Calculated properties

compound	space group	system	functional	inertial (conductivity) effective mass at 600 K with 10²⁰ electrons/cm³ [m₀]	Fermi surface complexity factor at 600 K for an electron concentration of 10²⁰ cm⁻³	(S²σ)_max for electron doping along the highest-PF axis (CRTA, τ = 10 fs, T = 600 K) [μW/(cm K²)]	transport effective mass of holes for p = 10²⁰ cm⁻³ at 600 K [m₀]	Fermi surface complexity factor at 600 K for a hole concentration of 10²⁰ cm⁻³	(S²σ)_max for hole doping along the highest-PF axis (CRTA, τ = 10 fs, T = 600 K) [μW/(cm K²)]
cesium lead antimonide (CsPbSb)	Imm2	temperature: 600, doping: 20	r2SCAN	0.90	5.5	91.5	0.52	5.5	125.2
α-CdUO4	-	temperature: 600, doping: 20	r2SCAN	8.70	1.0	32.5	1.99	3.9	54.6
lithium beryllium phosphide (LiBeP)	P4/nmm	temperature: 600, doping: 20	r2SCAN	0.38	1.6	69.3	0.44	7.2	71.2
SrMgSbH	P3m1	temperature: 600, doping: 20	r2SCAN	0.35	7.1	71.9	0.69	1.3	23.8
KAuTe	Cmcm	temperature: 600, doping: 20	r2SCAN	0.36	2.3	44.0	0.48	2.2	74.8
RbPbSb	Imm2	temperature: 600, doping: 20	r2SCAN	0.48	10.9	154.3	0.25	8.8	153.1